- Cd₇S₂Se₂Te₃ (C2/m, monoclinic): DFT (r2SCAN) density ρ 6.735 g/cm^3, mean nearest-neighbour distance 2.799 Å, cell parameter a 18.00 Å, b-axis lattice constant 4.055 Å, cell parameter along the c axis 10.15 Å, angle between the a and c axes of the conventional cell 112.1 °
- CuAuAgSn2 (P3m1): DFT (PBEsol) density ρ 10.12 g/cm^3, mean nearest-neighbour distance 2.697 Å, cell parameter a 4.542 Å, cell parameter along the c axis 5.563 Å, mean distance d_avg of the 11 nearest atoms from the Cu site 2.888 Å
- CsScTe₂O₈ (P3̄m1, trigonal): hybrid DFT (HSE06) density ρ 3.656 g/cm^3, mean nearest-neighbour distance 1.955 Å, cell parameter a 5.814 Å, cell parameter along the c axis 8.705 Å, mean distance d_avg of the 4 nearest atoms from the Te site 1.798 Å
- Mo₄Nb₂V (R3m, rhombohedral): DFT (r2SCAN) density ρ 8.979 g/cm^3, mean nearest-neighbour distance 2.655 Å, cell parameter a 3.036 Å, cell parameter along the c axis 43.14 Å, mean distance d_avg of the 12 nearest atoms from the V site 2.842 Å
- ZrICl (P1, triclinic), Cm-ordered: HSE06+D3 density ρ 4.884 g/cm^3, mean nearest-neighbour distance 2.712 Å
- AgSn (Cmmm): DFT (r2SCAN) density ρ 7.857 g/cm^3, mean nearest-neighbour distance 2.927 Å, cell parameter a 5.801 Å, b-axis lattice constant 10.05 Å, cell parameter along the c axis 4.929 Å, mean distance d_avg of the 6 nearest atoms from the Sn site 2.953 Å
- Hg₃CdS₃Se (R3m, rhombohedral): DFT (r2SCAN) density ρ 8.536 g/cm^3, mean nearest-neighbour distance 2.769 Å, cell parameter a 3.933 Å, cell parameter along the c axis 38.75 Å, mean distance d_avg of the 6 nearest atoms from the Hg site 2.802 Å
- Cu₅AgNb₂Ti₂ (P4mm, tetragonal): DFT (r2SCAN) density ρ 8.037 g/cm^3, mean nearest-neighbour distance 2.631 Å, cell parameter a 3.224 Å, cell parameter along the c axis 14.06 Å, average first-shell bond length around the Nb site 2.882 Å
- Li2UO3 (C2/m): DFT (PBEsol) density ρ 7.303 g/cm^3, mean nearest-neighbour distance 2.155 Å, cell parameter a 5.524 Å, b-axis lattice constant 9.847 Å, cell parameter along the c axis 5.273 Å, angle between the a and c axes of the conventional cell 108.0 °
- AlAu₇ (P1̄, triclinic): DFT (r2SCAN) density ρ 16.89 g/cm^3, mean nearest-neighbour distance 2.628 Å, cell parameter a 5.342 Å, b-axis lattice constant 5.345 Å, cell parameter along the c axis 5.525 Å, mean distance d_avg of the 12 nearest atoms from the Au site 2.952 Å
- PdNi6Ag3Sn2 (P-3m1): DFT (r2SCAN) density ρ 10.09 g/cm^3, mean nearest-neighbour distance 2.594 Å, cell parameter a 4.287 Å, cell parameter along the c axis 10.54 Å, average first-shell bond length around the Ag site 2.763 Å
- Ta₂BiNaO₆ (Fm3̄m, cubic): DFT (PBEsol) density ρ 8.947 g/cm^3, mean nearest-neighbour distance 2.166 Å, cell parameter a 8.001 Å, mean distance d_avg of the 12 nearest atoms from the Bi site 2.829 Å
- Cd3Al2O6 (R3m): DFT (r2SCAN) density ρ 5.921 g/cm^3, mean nearest-neighbour distance 2.017 Å, cell parameter a 3.219 Å, cell parameter along the c axis 45.66 Å, mean distance d_avg of the 4 nearest atoms from the Cd site 2.146 Å
- SnNi₂Y₂ (Immm, orthorhombic): DFT (r2SCAN) density ρ 6.930 g/cm^3, mean nearest-neighbour distance 2.662 Å, cell parameter a 4.268 Å, b-axis lattice constant 5.609 Å, cell parameter along the c axis 8.284 Å, mean distance d_avg of the 4 nearest atoms from the Sn site 2.679 Å
- Al₃NiLa₃Ge₂ (P6̄2m, hexagonal): DFT (PBEsol) density ρ 6.024 g/cm^3, mean nearest-neighbour distance 2.796 Å, cell parameter a 7.179 Å, cell parameter along the c axis 4.333 Å, mean distance d_avg of the 11 nearest atoms from the La site 3.216 Å
- CrW₄TaN₆ (P6̄m2, hexagonal): DFT (r2SCAN) density ρ 14.15 g/cm^3, mean nearest-neighbour distance 2.171 Å, cell parameter a 2.889 Å, cell parameter along the c axis 17.08 Å, mean distance d_avg of the 6 nearest atoms from the Cr site 2.233 Å
- W₂Cr₃ (C2/m, monoclinic): DFT (r2SCAN) density ρ 13.05 g/cm^3, mean nearest-neighbour distance 2.560 Å, cell parameter a 12.31 Å, b-axis lattice constant 4.200 Å, cell parameter along the c axis 5.206 Å, angle between the a and c axes of the conventional cell 98.17 °
- Zr3RuZn2 (I4/mmm), I4/mmm order with 67% unlike pairs: DFT (r2SCAN) density ρ 7.746 g/cm^3, mean nearest-neighbour distance 2.857 Å, cell parameter a 4.685 Å, cell parameter along the c axis 19.75 Å
- VTiCN (R3m, rhombohedral): DFT (r2SCAN) density ρ 5.579 g/cm^3, mean nearest-neighbour distance 2.085 Å, cell parameter a 2.967 Å, cell parameter along the c axis 14.62 Å, mean distance d_avg of the 6 nearest atoms from the V site 2.086 Å
- Hg₉ZnMg₂S₆Te₆ (Cm, monoclinic): DFT (r2SCAN) density ρ 6.712 g/cm^3, mean nearest-neighbour distance 2.568 Å, cell parameter a 7.599 Å, b-axis lattice constant 13.15 Å, cell parameter along the c axis 14.47 Å, angle between the a and c axes of the conventional cell 100.1 °
- Zn₃Hg₃SeTe₅ (P3m1, trigonal): DFT (r2SCAN) density ρ 6.762 g/cm^3, mean nearest-neighbour distance 2.684 Å, cell parameter a 4.421 Å, cell parameter along the c axis 21.98 Å, mean distance d_avg of the 4 nearest atoms from the Hg site 2.802 Å
- NbAuGa (P63/mmc): DFT (r2SCAN) density ρ 11.93 g/cm^3, mean nearest-neighbour distance 2.683 Å, cell parameter a 4.417 Å, cell parameter along the c axis 5.925 Å, mean distance d_avg of the 3 nearest atoms from the Ga site 2.550 Å
- HfIn₂MgN₄ (P2/m, monoclinic): DFT (r2SCAN) density ρ 8.557 g/cm^3, mean nearest-neighbour distance 2.229 Å, cell parameter a 5.530 Å, b-axis lattice constant 3.256 Å, cell parameter along the c axis 5.554 Å, angle between the a and c axes of the conventional cell 108.6 °
- AlGeTaO₆ (P4₂nm, tetragonal): DFT (r2SCAN) density ρ 6.958 g/cm^3, mean nearest-neighbour distance 1.905 Å, cell parameter a 4.521 Å, cell parameter along the c axis 8.793 Å, mean distance d_avg of the 6 nearest atoms from the Al site 1.917 Å